{"formula": "monoclinic TeSeO", "sg": "P21/m", "case": "conduction-band electrons", "xc": "r2SCAN + SOC", "(PF/τ)_max (300 K) [×10¹⁰ W/(m K² s)]": 13, "(PF/τ)_max (600 K) [×10¹⁰ W/(m K² s)]": 44, "(PF/τ)_max (900 K) [×10¹⁰ W/(m K² s)]": 85}
{"formula": "monoclinic Cu3NaF7", "sg": "C2/c", "xc": "r2SCAN and HSE06", "clamped-ion dielectric permittivity ε(∞)": 2.33, "ionic dielectric constant": 3.87, "optical index n": 1.53, "optical anisotropy Δn": 0.078, "normal-incidence reflectivity from ε_∞": 0.044, "electronic polarizability [Å³ per formula unit]": 9.58}
{"formula": "monoclinic AlCdAgTe3", "sg": "Cm", "case": "holes", "xc": "r2SCAN + SOC", "remark": "The undoped crystal's own electrons and holes change the coefficient by 10 μV/K or more up to 10¹⁸ per cm³ at 900 K, and the second set's often at heavier doping and lower temperature too. Those values hang on the gap, and on giving electrons and holes the same relaxation time. r2SCAN usually makes a gap too narrow. HSE06 gives these bands a gap of 1.22 eV", "thermoelectric power (TEP) at 600 K with doping of 1e+18 per cubic centimetre [uV/K]": 586, "thermoelectric power (TEP) at 600 K with doping of 1e+19 per cubic centimetre [uV/K]": 390, "thermoelectric power (TEP) at 600 K with doping of 1e+20 per cubic centimetre [uV/K]": 200, "thermoelectric power (TEP) at 600 K with doping of 1e+21 per cubic centimetre [uV/K]": 48}
{"formula": "orthorhombic Cu4Zr3Si4", "sg": "Immm", "xc": "r²SCAN", "average second-order on-site IFC of Zr atoms [N/m]": 158, "average second-order on-site IFC of Cu atoms [N/m]": 122, "average second-order on-site IFC of Si atoms [N/m]": 174}
{"formula": "As2Se3", "sg": "C2/m", "xc": "r2SCAN and r2SCAN+rVV10", "static ε_r": 62.2, "experiment": "As2Se3 (amorphous, vitreous): static permittivity = 9.7 (at 36 GHz)"}
{"formula": "monoclinic BaS2", "sg": "C2/c", "xc": "r2SCAN+rVV10 and r2SCAN", "dominant Raman mode frequency [cm⁻¹]": 471, "area % of the strongest Raman peak": 51, "Raman scattering efficiency of the most intense mode [×10⁻⁹ per cm per sr]": 3400, "spectrally integrated Raman efficiency (all bands) [×10⁻⁹ per cm per sr]": 6700, "mean ε_∞": 4.71}
{"formula": "rhombohedral Ru2Ba3O9", "sg": "R-3c", "case": "600 K", "xc": "r²SCAN", "phonon thermal conductivity in the a direction inside one 100 nm grain [W m-1 K-1]": 0.94, "κ_L ∥ b (within one 100 nm grain) [W m-1 K-1]": 0.94, "κ_L along c in a single 100 nm grain [W m-1 K-1]": 1.0}
{"formula": "zircon-type CeSiO4", "case": "300 K", "xc": "r²SCAN", "50% quantile of the κ_L-weighted phonon frequency distribution for a 100 nm grain size [cm⁻¹]": 98, "90% quantile of the κ_L-weighted phonon frequency distribution for a 100 nm grain size [cm⁻¹]": 285}